Calculated properties

Calculations on CH₃CO on the Al/Ru-terminated (110) surface of RuAl with RPBE//rev-vdW-DF2 (remark: the same calculation in rev-vdW-DF2 missed its lab check) yield a formation energy (gas-phase references: CH₄, H₂O, H₂) of 2.11 eV.

Calculations on AlH(CH2CHCH2) adsorbed on Al-terminated Ni2Al3(10-11) with r²SCAN+rVV10//rev-vdW-DF2 (remark: the same calculation in rev-vdW-DF2 missed its lab check) yield an E_form (ref. Al(s), CH₄(g), H₂(g)) of 1.88 eV.

With RPBE//rev-vdW-DF2, we obtain for Ir(cod) adsorbed on Ir(100) (cod: 1,5-cyclooctadiene) (remark: the same calculation in rev-vdW-DF2 missed its lab check) an E_form (ref. Ir(s), CH₄(g), H₂(g)) of 8.03 eV.

With r²SCAN+rVV10//rev-vdW-DF2, we obtain for CH₃CHCCHCCHCH on the Co/Si-terminated (110) surface of CoSi₂ (remark: the same calculation in rev-vdW-DF2 missed its lab check) a formation energy w.r.t. CH₄(g) + H₂(g) of 6.51 eV.

With RPBE//rev-vdW-DF2, we obtain for CCCHC(CF)O adsorbed on Al/Cu-terminated θ-CuAl2(101) (remark: the same calculation in rev-vdW-DF2 missed its lab check) a formation energy relative to CH₄(g), H₂O(g), HF(g) and H₂(g) of 10.03 eV.

Calculations on Ta(CH₃O)₃ adsorbed on Al-terminated Al₃Ta(110) precovered with 10.8 O per nm² (periodic surface cell of 1.4 square nanometres) with optB88-vdW//rev-vdW-DF2 (remark: the same calculation in rev-vdW-DF2 missed its lab check on clean surfaces; the surface itself rearranges; the layer rearranges into a lower form than its reference) yield an E_f (vs. Ta(s), CH₄(g), H₂O(g), H₂(g)) of -2.32 eV and a coverage-induced change in adsorption energy from the clean surface (positive if weaker) of -1.60 eV.

Calculations on Ga on As's site near the interface of pseudomorphic In0.5Ga0.5As on InP(001) (3.8 Å into the In0.5Ga0.5As from interface 1, at a site bonded to 2 Ga + 2 In, Fermi level at the VBM of In0.5Ga0.5As, against α-Ga and grey As) with HSE06 (remark: one site in one model; a hybrid's energy for a metal is a doubtful reference; not checked against measurements) yield a defect formation energy in charge state +2 of 2.57 eV, a defect formation energy in charge state +1 of 2.29 eV, a defect formation energy in charge state 0 of 2.25 eV, a defect formation energy in charge state -1 of 2.69 eV and a defect formation energy in charge state -2 of 3.44 eV.

With r²SCAN+rVV10//rev-vdW-DF2, we obtain for HCO adsorbed on Ni-terminated δ-Ni2Si(100) (axes b < a < c) precovered with 15.3 Si per nm² (1.05 nm² cell) (remark: the same calculation in rev-vdW-DF2 missed its lab check on clean surfaces) a formation energy (gas-phase references: CH₄, H₂O, H₂) of 1.07 eV and a coverage-induced change in adsorption energy from the clean surface (positive if weaker) of -0.44 eV.

With RPBE//rev-vdW-DF2, we obtain for SiCl₃ on Si-precovered (3.9 nm⁻²), Si-terminated NbSi₂(101̄2) (periodic surface cell of 1.53 square nanometres) (remark: the same calculation in rev-vdW-DF2 missed its lab check on clean surfaces; the surface itself rearranges; the search may have missed a lower arrangement of the layer) a formation energy (gas-phase references: HCl, SiH₄, H₂) of -2.69 eV and a coverage-induced change in adsorption energy from the clean surface (positive if weaker) of -0.61 eV.

Calculations on HCO on CH₂CHCH₂-precovered Mo(321) (2.7 CH₂CHCH₂/nm²) (periodic surface cell of 1.11 square nanometres) with rev-vdW-DF2 (remark: this method missed its lab check on clean surfaces) yield a formation energy (gas-phase references: CH₄, H₂O, H₂) of 0.38 eV and a coverage-induced change in adsorption energy from the clean surface (positive if weaker) of 0.20 eV.

Calculations on Zr(CH3)Cp adsorbed on Al-terminated D023-ZrAl3(110) with RPBE//rev-vdW-DF2 (remark: the same calculation in rev-vdW-DF2 missed its lab check) yield an E_form (ref. Zr(s), CH₄(g), H₂(g)) of 5.28 eV.

Calculations on N_O in amorphous Ga-Zn oxide (Ga:Zn = 2:1) (mean over sites, Fermi level at the conduction band minimum, against ½N₂ and ½O₂) with HSE06 (remark: a learned potential made the glass; not checked against measurements, and a related check on crystals missed) yield a formation energy in charge state +1 of 6.08 eV and a formation energy in charge state -1 of 3.21 eV.